Within DFT-PBE, tetragonal La₅Pb₃N (space group I4/mcm) is found to have a net magnetization of 0.0 μB per atom.

Within DFT-r2SCAN, monoclinic LaCuSe₂ (space group P2₁/c) is found to have a net magnetization of 0.0 μB per atom.

Within DFT-PBE, cubic Ti₂OsCu₃Al₂ (space group Pn-3m) is found to have a net magnetization of 0.0 μB per atom.

Within DFT-r2SCAN, orthorhombic W₃MnB₄ (space group Amm2) is found to have a net magnetization of 0.3 μB per atom.